Within r²SCAN on r²SCAN+rVV10 geometries, an O atom (in ClMoO2; bonded to Mo, and to 2 Cu of the surface) of the adsorbed product of the step MoO2Cl2 → MoO2Cl* + Cl* on pristine Cu(110) (coverage = 0.93/nm2) (remark: not fully relaxed in its magnetic state; the product may have lower forms) is found to have a Bader charge on O in the ground state of -1.00 e, a Bader charge on core-ionised O, counting the hole's positive charge of -0.71 e and a ΔN_Bader of the adsorbate (core-hole state minus ground state, overestimates charge transfer) of 0.83. An O atom (neighbours Ga at 1.86 Å (which has 4 O), Ga at 2.09 Å (6 O), In at 2.19 Å (6 O), In at 2.40 Å (6 O)) in amorphous In-Ga-O with In:Ga = 3:1 (no defects, quench no. 6, restructured to lower energy, spectral broadening 1 eV, energy calibration based on the experimental peak position of ZnO) was studied in r²SCAN with half a core hole (remark: such values missed their lab check; a learned potential made the glass), where its X-ray absorption onset E_onset at the O K edge (0.25 Mb criterion) equals 531.72 eV, its absorption-weighted mean photon energy ⟨E⟩ at the O K edge from 528 to 548 eV equals 538.89 eV, its X-ray absorption peak energy Ep (O K edge, 1st of 5 peaks) equals 533.2 eV, its hν at the 2nd of 5 O K-edge absorption maxima equals 536.9 eV, its energy of the 3rd of 5 peaks in the O K-edge XAS spectrum equals 539.3 eV and its energy position of peak 4 of 5 in the O K-edge X-ray absorption near-edge structure equals 541.7 eV. the protonolysis reaction Sn(CH3)4(g) + HCOOH(g) → Sn(HCOO)(CH3)3(g) + CH4(g) was studied in PW6B95-D3(BJ)//ωB97X-D3(BJ) (remark: the same calculation in ωB97M-V missed its lab check on activation energies), where its activation enthalpy ΔH‡ at 298 K for the singlet pathway from isolated reactants equals 97.4 kJ/mol. Nb on Zr's site next to Si on Zr's site in monoclinic ZrO2 (space group P21/c) (charge 0, spin 1/2, about C1 symmetry, nucleus: Nb with 7 O at 2.00 to 2.51 Å, part of the defect and with the most spin) was studied in PBEsol on HSE06 geometries, where its ∫(ρ↑ − ρ↓) dV over the atom's Voronoi cell equals 0.631 electrons. Within hybrid DFT (HSE06), polar orthorhombic (Pca21) Hf0.5Zr0.5O2 with Sc on 9.38% of the cation sites and P on 9.38% of the cation sites (stress-free, one quasi-random Hf13Zr13Sc3P3O64 cell, single domain, axis 1 the long one and 3 along the polarization as counted from fluorite) (remark: not checked against measurements) is found to have a piezoelectric stress constant e33 of -0.15 C/m², a piezoelectric stress constant e31 of -1.23 C/m², a piezoelectric stress constant e32 of -1.02 C/m², a piezoelectric stress constant e15 of -0.07 C/m² and a piezoelectric stress constant e24 of 0.72 C/m². NbI5 + Al(C2H5)3 → Nb(C2H5)I4 + Al(C2H5)2I (gas-phase ligand exchange) was studied in ωB97X-D3(BJ), where its entropy of reaction at 298 K and 1 bar equals 6.6 J/(mol K) and its ΔZPE of reaction equals 4.2 kJ/mol. Si randomly substituted for Al in nickel monoaluminide (NiAl) (space group Pm-3m, #221) (defect-to-lattice-site ratio 11.8:100, corresponding to 24% of the aluminum positions) was studied in DFT (PBEsol), where its typical nearest-neighbour Si–Si separation equals 2.94 Å, its typical nearest-neighbor distance from Si to Al equals 2.81 Å, its typical nearest-neighbor distance from Si to Ni equals 2.36 Å, its typical nearest-neighbour Al–Al separation equals 2.80 Å, its typical nearest-neighbor distance from Al to Ni equals 2.45 Å and its typical nearest-neighbour Ni–Ni separation equals 2.73 Å. Mo substituting for Si at the interstitial-type Frank partial in elemental silicon (Si) (space group Fd-3m, #227) (Burgers vector 1/3⟨111⟩, line along ⟨110⟩, fault plane (111), core structure: 5/7 ring, with every atom fourfold, one defect per 15.4 Å of line) was studied in HSE06 on r²SCAN geometries (remark: the same calculation in r2SCAN missed its lab check), where its dislocation binding energy for a Fermi level 0.19 eV above the valence band maximum, positive if attractive equals 1.75 eV and its dislocation binding energy for a Fermi level 0.8 eV above the valence band maximum, positive if attractive equals 1.59 eV. the reaction Ru(C6H6)(tmm)* → Ru(cyclo[CCHCHCHCHCH])(tmm)* + H* on Ru(0001) precovered with 7.5 NH per nm² (1.59 nm² cell, tmm: trimethylenemethane) was studied in harmonic transition-state theory on optB88-vdW//rev-vdW-DF2 (remark: the same calculation in rev-vdW-DF2 missed its lab check on clean surfaces' barriers; the layer has a lower arrangement that the search missed; the barrier may be too high, as the path starts above the reactants' lowest state; may be too fast, as any rise to the separated fragments isn't counted), where its 200 °C forward rate constant, log10(k/s⁻¹) equals 7.7, its 300 °C forward rate constant, log10(k/s⁻¹) equals 8.7 and its 400 °C forward rate constant, log10(k/s⁻¹) equals 9.3. the reactant complex of the gas-phase reaction Ta(N(CH3)2)5 + SiH3OH → Ta(N(CH3)2)4(OSiH3) + HN(CH3)2 (singlet; second reactant: a molecular model of a lone silanol, in its smallest model; surface modeled: silica) was studied in ωB97X-D3(BJ), where its entropy relative to the separated reactants at 298 K and 1 bar equals -174.8 J/(mol K) and its sum of Hirshfeld charges on the atoms of the first reactant equals -0.15 e. Within hybrid DFT (HSE06), near-interfacial Cu_i defect in a SiO2/Si3N4 stack (0.5 Å into the amorphous SiO2 from interface 2, bonded to 2 N + 2 O at charge +2, bonded to 1 N + 1 O + 2 Si at charge -1) (remark: one site in one model; a metastable level; its depth differs with its charge; this method missed its lab check) is found to have a (+1/0) charge transition level above the VBM of amorphous Si3N4 of 3.37 eV, an EC − Et (+1/0, a-Si3N4) of 1.07 eV, a (+1/0) charge transition level above the VBM of amorphous SiO2 of 5.71 eV and an EC − Et (+1/0, a-SiO2) of 1.77 eV. A Zn atom (bonded to 4 O and 1 H; to 4 O without the defect; 1.87 Å from the defect) at an O vacancy holding one H (charge +1; as H on metal; the missing O was bonded to 2 Ga and 1 Zn; nearest metals Ga at 1.8 Å, Zn at 1.9 Å, Ga at 2.8 Å, Ga at 3.2 Å and In at 3.5 Å) in amorphous oxide with a metal composition of In:Ga:Zn = 10:1:1 was studied in LAK on r²SCAN geometries (remark: such values missed their lab check; a learned potential made the glass), where its electric quadrupole interaction constant C_Q(⁶⁷Zn) equals -15.7 MHz. The H_{i}–v_{Ge} complex in quartz-type germanium oxide (charge 0, spin 1/2, about C1 symmetry, nucleus: O with 1 O at 1.45 Å and 1 Ge at 1.81 Å, part of the defect, 2.93 Å from the atom with the most spin) was studied in hybrid DFT (HSE06), where its smallest-magnitude principal value of the ¹⁷O hyperfine tensor equals 0.17 MHz, its intermediate-magnitude principal value of the ¹⁷O hyperfine tensor equals 0.33 MHz, its oxygen-17 hyperfine interaction tensor eigenvalue farthest from zero equals -1.38 MHz and its core contribution to the ¹⁷O Fermi contact term equals 0.04 MHz. Mg on In's site next to interstitial H in zinc-blende InP (space group F-43m) (charge 0, atom: P with 1 Mg at 2.45 Å and 3 In at 2.54 to 2.55 Å, 2.4 Å from the defect) was studied in DFT (r2SCAN), where its ground-state Bader charge of P equals -1.11 e and its change in P Bader charge relative to the perfect crystal equals -0.29 e. Within DD-PBE0 on HSE06 geometries, the Sc_{Hf}–F_{O} complex in ordered Hf0.5Zr0.5O2 (space group Pc, #7) (polar orthorhombic phase, Hf and Zr in alternate (001) planes, charge +1, spin 1/2, on the O site with 2 Hf and 1 Zr at a mean 2.11 Å, about C1 symmetry, nucleus: Zr with 7 O at 2.09 to 2.24 Å, 2.16 Å from the atom with the most spin) (remark: a lower, rearranged state exists; the isotropic part is numerically unsure by about 3 MHz; the isotropic part lacks core polarization) is found to have a ⁹¹Zr isotropic hyperfine coupling constant of 11.9 MHz. Within r²SCAN+rVV10, the band of the rock of CH3 bonded to C (the highest in wavenumber of 5 such; 2 modes per cell) at the reacting site after the step O-SiMe3* + [AlMe2(OiPr)]2 → O-Al2Me3(OiPr)2* + SiMe4 (earlier: SiMe3(NMe2) binds at O-H and loses NMe2 as HNMe2) on hydroxylated (101) face of α-cristobalite SiO2 with 4.9 OH nm⁻² present as single silanols (cell covering 1.6 square nanometres) (remark: such values missed their lab check in r2SCAN+rVV10; the product may have lower forms) is found to have a mean harmonic wavenumber weighted by IR intensity of 1194 cm^-1 and a vibrational wavenumber in the harmonic approximation with hydrogen exchanged for deuterium of 1016 cm^-1.